| Compound | Case | Theory | ZPVE correction to the activation barrier from the adsorbed state [eV] | ΔZPE‡ (separated reactants → TS) [eV] | ΔZPE_ads (before reaction) [eV] |
|---|---|---|---|---|---|
| hydroxylated low-cristobalite SiO2(101) with 4.9 non-geminal silanols per nm² | etch step (*CH2)2(*O)SiF + H(g) → (*CH2)(*O)SiF• + *CH3 (H• breaking the Si-C back bond, from the C side; CH2 in place of two of the site's O neighbours), 1.63 nm² cell | r2SCAN+rVV10 | 0.06 | 0.09 | 0.03 |